First-principles data

formula, space group, system, method, remark, result
4H-SiC, P63mc, "O on C's site next to a vacancy of Si, on the hexagonal site of C and the quasi-cubic site of Si, net spin 2 μB at charge 0 and 1 μB at charge -1", r2SCAN + one-dimensional multiphonon theory with HSE06 coupling, "from an extrapolated curve; other routes probably dominate; such values missed their lab check badly, and real capture can be far faster", "electron-capture cross section of the 0 charge state at room temperature, direct multiphonon process 1.5e-19 cm²"
monoclinic HfO₂, -, "substitutional silver on the hafnium site (Ag_{Hf}), net spin 0 μB at charge +1 and 1 μB at charge 0", DD-r2SCAN + one-dimensional multiphonon theory with HSE06 coupling, "one charge is never the lowest (negative U); the carrier changes its orbital on the way; one vibration describes it poorly; the host also self-traps holes; from an extrapolated curve; such values missed their lab check badly, and real capture can be far faster", hole capture cross section by direct multiphonon emission at room temperature for the defect in charge state 0 8.9e-22 cm²
diamond cubic Si, Fd-3m, "vacancy of Si next to interstitial O, net spin 1 μB at charge +1 and 0 μB at charge 0", r2SCAN + one-dimensional multiphonon theory with HSE06 coupling, "a lower electronic state was found; one charge would lose its carrier to a band; such values missed their lab check badly, and real capture can be far faster", hole capture cross section by direct multiphonon emission at room temperature for the defect in charge state 0 7.9e-18 cm²
β-Si3N4, P63/m, "Bi on Si's site, net spin 1 μB at charge 0 and 0 μB at charge -1, in a metastable form at charge -1", HSE06 + one-dimensional multiphonon theory, "one charge is never the lowest (negative U); other routes probably dominate; depends on where the coupling is taken; such values missed their lab check badly, and real capture can be far faster", "hole capture cross section by direct multiphonon emission at room temperature for the defect in charge state -1 2.5e-24 cm²; hole capture cross section by direct multiphonon emission at 150 K for the defect in charge state -1 1.1e-24 cm²; hole capture cross section by direct multiphonon emission at 450 K for the defect in charge state -1 7.6e-24 cm²; C_p (300 K, direct multiphonon capture, defect charge q = -1 before capture) 2.9e-17 cm³/s; apparent activation energy E_σ for hole capture at charge -1, from the cross-section near 300 K 0.05 eV"
InGaZnO₄, "P2/m, #10", "fluorine in an interstitial position (Fᵢ), with its cations ordered, net spin 2 μB at charge +1 and 1 μB at charge 0, in a metastable form at charge 0", HSE06 + one-dimensional multiphonon theory, "the same atoms are lower as another defect; the carrier changes its orbital on the way; from an extrapolated curve; such values missed their lab check badly, and real capture can be far faster", "hole capture cross section by direct multiphonon emission at room temperature for the defect in charge state 0 1.7e-17 cm²; hole capture cross section by direct multiphonon emission at 150 K for the defect in charge state 0 2e-18 cm²; hole capture cross section by direct multiphonon emission at 450 K for the defect in charge state 0 4.2e-17 cm²; C_p (300 K, direct multiphonon capture, defect charge q = 0 before capture) 1.4e-10 cm³/s; apparent activation energy E_σ for hole capture at charge 0, from the cross-section near 300 K 0.07 eV"
beta-Ga₂O₃, -, "substitutional tellurium on the oxygen site (Te_{O}), on the O site with 3 Ga neighbours at a mean 1.91 Å, net spin 0 μB at charge +4 and 1 μB at charge +3", HISS + one-dimensional multiphonon theory with HSE06 coupling, "the same atoms are lower as another defect; a lower electronic state was found; one charge is never the lowest (negative U); one vibration describes it poorly; an unsure charge correction; from an extrapolated curve; such values missed their lab check badly, and real capture can be far faster", "electron-capture cross section of the +4 charge state at room temperature, direct multiphonon process 3.6e-14 cm²"
zinc-blende SiGe, F-43m, "Ni on Si's site, an ordered alloy, net spin 1 μB at charge -1 and 2 μB at charge -2", r2SCAN + one-dimensional multiphonon theory with HSE06 coupling, "the spin is unsure; the carrier changes its orbital on the way; other routes probably dominate; such values missed their lab check badly, and real capture can be far faster", "electron-capture cross section of the -1 charge state at room temperature, direct multiphonon process 5.8e-17 cm²"
wurtzite GaN, "P6₃mc, #186", "platinum in an interstitial position (Ptᵢ), net spin 0 μB at charge +2 and 1 μB at charge +1", HISS + one-dimensional multiphonon theory with HSE06 coupling, "such values missed their lab check badly, and real capture can be far faster", hole capture cross section by direct multiphonon emission at room temperature for the defect in charge state +1 3.1e-17 cm²
monoclinic ZrO₂, "P2₁/c, #14", "substitutional calcium on the zirconium site (Ca_{Zr}), net spin 0 μB at charge 0 and 1 μB at charge -1", HISS + one-dimensional multiphonon theory with HSE06 coupling, "one charge is never the lowest (negative U); the carrier changes its orbital on the way; one vibration describes it poorly; from an extrapolated curve; such values missed their lab check badly, and real capture can be far faster", "electron-capture cross section of the 0 charge state at room temperature, direct multiphonon process 3.8e-16 cm²"
alpha-quartz SiO₂, "P3₂21, #154", "platinum in an interstitial position (Ptᵢ), net spin 1 μB at charge -1 and 0 μB at charge -2, in a metastable form at charge -2", r2SCAN + one-dimensional multiphonon theory with HSE06 coupling, "one charge is never the lowest (negative U); the repulsion is overstated; such values missed their lab check badly, and real capture can be far faster", "electron-capture cross section of the -1 charge state at room temperature, direct multiphonon process 1e-18 cm²"
wurtzite ZnO, "P6₃mc, #186", "vacancy on the zinc sublattice (V_{Zn}), net spin 1 μB at charge -1 and 0 μB at charge -2", r2SCAN + one-dimensional multiphonon theory with HSE06 coupling, "from an extrapolated curve; near or past the s-wave limit, so it only shows fast capture; depends on where the coupling is taken; such values missed their lab check badly, and real capture can be far faster", hole capture cross section by direct multiphonon emission at room temperature for the defect in charge state -2 3.1e-14 cm²
α-Al2O3, R-3c, "P on O's site, net spin 0 μB at charge +3 and 1 μB at charge +2, in a metastable form at charge +3", HISS + one-dimensional multiphonon theory with HSE06 coupling, "it has rearranged away from the named sites; one charge is never the lowest (negative U); other routes probably dominate; depends on where the coupling is taken; such values missed their lab check badly, and real capture can be far faster", "electron-capture cross section of the +3 charge state at room temperature, direct multiphonon process 1.3e-23 cm²"